Computed values

Cu_5 cluster on monolayer MoSe2, without surface reaction by rev-vdW-DF2 (remark: the same calculation in r2SCAN+rVV10 missed its lab check) => energy of the heaped or upright form less the flat-lying form 0.06 eV